formula; symmetry; system; functional; result
Zr2HfC2N; P-3m1; -; PBEsol; "second-order elastic constant C33 483.1 GPa; second-order elastic constant C44 199.8 GPa; Drude ħω_p (rms average over x, y and z) 5.305 eV; bare in-plane plasma frequency ω_p,ab 5.660 eV; Drude plasma energy ħω_p along the c axis 4.511 eV; direction-averaged ρλ 15.30 10⁻¹⁶ Ω m²"
CGeSi4; P3m1; -; PBEsol; "second-order elastic constant C33 250.3 GPa; second-order elastic constant C44 54.42 GPa; polycrystalline Poisson's ratio ν (Hill average) 0.272; empirically estimated Vickers hardness 7.920 GPa; isotropic aggregate V_P 7.207 km/s; polycrystalline shear wave velocity 4.034 km/s"
Hf4C2AsSe; P-6m2; -; PBEsol; "second-order elastic constant C33 329.3 GPa; second-order elastic constant C44 155.4 GPa; polycrystalline Poisson's ratio ν (Hill average) 0.225; isotropic aggregate V_P 5.314 km/s; polycrystalline shear wave velocity 3.166 km/s; Θ_D (elastic) 419.0 K"
HfTi2Zn; P4/mmm; -; PBEsol; "second-order elastic constant C33 171.7 GPa; second-order elastic constant C44 60.46 GPa; Drude ħω_p (rms average over x, y and z) 2.998 eV; bare in-plane plasma frequency ω_p,ab 2.984 eV; Drude plasma energy ħω_p along the c axis 3.027 eV; direction-averaged ρλ 17.21 10⁻¹⁶ Ω m²"
PdSi2; I4/mcm; -; PBEsol; "second-order elastic constant C33 233.8 GPa; second-order elastic constant C44 14.50 GPa; polycrystalline Poisson's ratio ν (Hill average) 0.396; isotropic aggregate V_P 5.670 km/s; polycrystalline shear wave velocity 2.354 km/s; Θ_D (elastic) 323.9 K"
CuTa2Sb3; P-4m2; -; HSE06; "second-order elastic constant C33 265.7 GPa; second-order elastic constant C44 87.47 GPa; polycrystalline Poisson's ratio ν (Hill average) 0.265; isotropic aggregate V_P 4.654 km/s; polycrystalline shear wave velocity 2.630 km/s; Θ_D (elastic) 323.4 K"
TiPtSSe3; P3m1; -; rVV10; "second-order elastic constant C33 38.45 GPa; second-order elastic constant C44 14.72 GPa; polycrystalline Poisson's ratio ν (Hill average) 0.267"
ZrRu4Ga3; P4/mmm; -; HSE06; "second-order elastic constant C33 374.4 GPa; second-order elastic constant C44 98.94 GPa; polycrystalline Poisson's ratio ν (Hill average) 0.295; isotropic aggregate V_P 5.930 km/s; polycrystalline shear wave velocity 3.195 km/s; Θ_D (elastic) 437.5 K"
ZrHf2NbN4; P4/mmm; -; PBEsol; "second-order elastic constant C33 616.2 GPa; second-order elastic constant C44 115.6 GPa; polycrystalline Poisson's ratio ν (Hill average) 0.261; isotropic aggregate V_P 6.791 km/s; polycrystalline shear wave velocity 3.863 km/s; Θ_D (elastic) 569.9 K"
SrB2C2; I4/mcm; -; PBEsol; "second-order elastic constant C33 153.6 GPa; second-order elastic constant C44 61.26 GPa; polycrystalline Poisson's ratio ν (Hill average) 0.211; isotropic aggregate V_P 8.319 km/s; polycrystalline shear wave velocity 5.037 km/s; Θ_D (elastic) 731.1 K"
Sr10MgCd; I4/mmm; -; PBEsol; "second-order elastic constant C33 17.89 GPa; second-order elastic constant C44 12.49 GPa; polycrystalline Poisson's ratio ν (Hill average) 0.261; isotropic aggregate V_P 2.905 km/s; polycrystalline shear wave velocity 1.653 km/s; Θ_D (elastic) 153.0 K"
LaNi3Si; P4mm; -; PBEsol; "second-order elastic constant C33 195.6 GPa; second-order elastic constant C44 63.84 GPa; Drude ħω_p (rms average over x, y and z) 3.615 eV; bare in-plane plasma frequency ω_p,ab 3.475 eV; Drude plasma energy ħω_p along the c axis 3.879 eV; direction-averaged ρλ 12.62 10⁻¹⁶ Ω m²"
Ag2CaPbBr6; R3; -; PBEsol; "second-order elastic constant C33 41.74 GPa; second-order elastic constant C44 7.77 GPa; polycrystalline Poisson's ratio ν (Hill average) 0.411; isotropic aggregate V_P 2.802 km/s; polycrystalline shear wave velocity 1.091 km/s; Θ_D (elastic) 119.1 K"
Ca4AsPO; I4mm; -; PBEsol; "second-order elastic constant C33 109.2 GPa; second-order elastic constant C44 39.78 GPa; polycrystalline Poisson's ratio ν (Hill average) 0.214; isotropic aggregate V_P 6.253 km/s; polycrystalline shear wave velocity 3.774 km/s; Θ_D (elastic) 446.0 K"
LaLuP2; P4/mmm; -; PBEsol; "second-order elastic constant C33 200.2 GPa; second-order elastic constant C44 40.16 GPa; Drude ħω_p (rms average over x, y and z) 1.525 eV; bare in-plane plasma frequency ω_p,ab 1.365 eV; Drude plasma energy ħω_p along the c axis 1.803 eV; direction-averaged ρλ 101.2 10⁻¹⁶ Ω m²"
In2AlGaS4; I-42m; -; PBEsol; "second-order elastic constant C33 116.3 GPa; second-order elastic constant C44 24.75 GPa; polycrystalline Poisson's ratio ν (Hill average) 0.230; isotropic aggregate V_P 4.192 km/s; polycrystalline shear wave velocity 2.481 km/s; Θ_D (elastic) 291.3 K"
TiV2SiC4; P3m1; -; HSE06; "second-order elastic constant C33 365.3 GPa; second-order elastic constant C44 47.23 GPa; polycrystalline Poisson's ratio ν (Hill average) 0.340; isotropic aggregate V_P 8.744 km/s; polycrystalline shear wave velocity 4.305 km/s; Θ_D (elastic) 640.6 K"
BaHgIn3; I-4m2; -; HISS; "second-order elastic constant C33 71.86 GPa; second-order elastic constant C44 16.20 GPa; polycrystalline Poisson's ratio ν (Hill average) 0.311; isotropic aggregate V_P 2.861 km/s; polycrystalline shear wave velocity 1.498 km/s; Θ_D (elastic) 161.8 K"
Ti2WAl3; R-3m; -; PBEsol; "second-order elastic constant C33 294.6 GPa; second-order elastic constant C44 109.7 GPa; Drude ħω_p (rms average over x, y and z) 3.375 eV; bare in-plane plasma frequency ω_p,ab 2.759 eV; Drude plasma energy ħω_p along the c axis 4.354 eV; direction-averaged ρλ 13.48 10⁻¹⁶ Ω m²"
SrFeCoP2; I-4m2; -; PBEsol; "second-order elastic constant C33 112.8 GPa; second-order elastic constant C44 54.19 GPa; polycrystalline Poisson's ratio ν (Hill average) 0.236; isotropic aggregate V_P 5.856 km/s; polycrystalline shear wave velocity 3.441 km/s; Θ_D (elastic) 452.0 K"
BaCa3O4; P63/mmc; -; PBEsol; "second-order elastic constant C33 247.3 GPa; second-order elastic constant C44 33.81 GPa; highest phonon frequency at q = 0 for the cell used in the calculation 571.3 cm-1; polycrystalline Poisson's ratio ν (Hill average) 0.301; isotropic aggregate V_P 5.962 km/s; polycrystalline shear wave velocity 3.180 km/s"
HfTi3Ga2; P-3m1; -; PBEsol; "second-order elastic constant C33 216.7 GPa; second-order elastic constant C44 72.18 GPa; polycrystalline Poisson's ratio ν (Hill average) 0.273; isotropic aggregate V_P 5.313 km/s; polycrystalline shear wave velocity 2.968 km/s; Θ_D (elastic) 387.6 K"
Ag4SnSb; P4mm; -; PBEsol; "second-order elastic constant C33 147.1 GPa; second-order elastic constant C44 5.82 GPa; Drude ħω_p (rms average over x, y and z) 6.003 eV; bare in-plane plasma frequency ω_p,ab 6.436 eV; Drude plasma energy ħω_p along the c axis 5.025 eV; direction-averaged ρλ 13.82 10⁻¹⁶ Ω m²"
Zr2Sn; I4/mcm; -; PBEsol; "second-order elastic constant C33 228.0 GPa; second-order elastic constant C44 92.93 GPa; Drude ħω_p (rms average over x, y and z) 3.349 eV; bare in-plane plasma frequency ω_p,ab 2.768 eV; Drude plasma energy ħω_p along the c axis 4.281 eV; direction-averaged ρλ 22.08 10⁻¹⁶ Ω m²"
LaCuIn; P63/mmc; -; HSE06; "second-order elastic constant C33 58.94 GPa; second-order elastic constant C44 24.94 GPa; polycrystalline Poisson's ratio ν (Hill average) 0.300; isotropic aggregate V_P 3.614 km/s; polycrystalline shear wave velocity 1.931 km/s; Θ_D (elastic) 219.5 K"
WTaTiC3; P-6; -; PBEsol; "second-order elastic constant C33 760.4 GPa; second-order elastic constant C44 94.56 GPa; polycrystalline Poisson's ratio ν (Hill average) 0.299; isotropic aggregate V_P 6.452 km/s; polycrystalline shear wave velocity 3.454 km/s; Θ_D (elastic) 520.9 K"
InScO3; P63/mmc; with the lattice vectors of InGaO3; LDA; "second-order elastic constant C33 377.3 GPa; second-order elastic constant C44 66.50 GPa; polycrystalline Poisson's ratio ν (Hill average) 0.387; isotropic aggregate V_P 7.587 km/s; polycrystalline shear wave velocity 3.255 km/s; Θ_D (elastic) 489.6 K"
Y3Pt2CuAl3; P-62m; -; PBEsol; "second-order elastic constant C33 149.0 GPa; second-order elastic constant C44 69.41 GPa; polycrystalline Poisson's ratio ν (Hill average) 0.317; isotropic aggregate V_P 4.692 km/s; polycrystalline shear wave velocity 2.426 km/s; Θ_D (elastic) 303.1 K"
Al7P4As3; R3; -; PBEsol; "second-order elastic constant C33 155.1 GPa; second-order elastic constant C44 38.00 GPa; highest phonon frequency at q = 0 for the cell used in the calculation 425.3 cm-1; polycrystalline Poisson's ratio ν (Hill average) 0.273; empirically estimated Vickers hardness 6.490 GPa; isotropic aggregate V_P 6.806 km/s"
Mg2YSi2; P4/mmm; -; PBEsol; "second-order elastic constant C33 176.2 GPa; second-order elastic constant C44 34.29 GPa; polycrystalline Poisson's ratio ν (Hill average) 0.253; isotropic aggregate V_P 6.374 km/s; polycrystalline shear wave velocity 3.667 km/s; Θ_D (elastic) 448.8 K"
Sc2NbB6; P6/mmm; -; r2SCAN; "second-order elastic constant C33 421.7 GPa; second-order elastic constant C44 240.9 GPa; polycrystalline Poisson's ratio ν (Hill average) 0.117; isotropic aggregate V_P 10.74 km/s; polycrystalline shear wave velocity 7.072 km/s; Θ_D (elastic) 1083 K"
NbSiSb; P4/nmm; -; HSE06; "second-order elastic constant C33 299.8 GPa; second-order elastic constant C44 118.8 GPa; polycrystalline Poisson's ratio ν (Hill average) 0.194; isotropic aggregate V_P 6.412 km/s; polycrystalline shear wave velocity 3.951 km/s; Θ_D (elastic) 495.5 K"